Computed values

At the r2SCAN level, TiRhIrCu [F-43m] shows an interband part of Im ε(ω) at a photon energy of 3 eV of 24 and an interband part of Im ε(ω) at a photon energy of 5 eV of 8.7.
At the r2SCAN level, Ta4CoNi [P4/mcc] shows an interband part of Im ε(ω) at a photon energy of 0.5 eV of 77, an interband part of Im ε(ω) at a photon energy of 0.75 eV of 56, an interband part of Im ε(ω) at a photon energy of 1 eV of 51, an interband part of Im ε(ω) at a photon energy of 1.25 eV of 42, an interband part of Im ε(ω) at a photon energy of 1.5 eV of 37 and an interband part of Im ε(ω) at a photon energy of 2 eV of 25.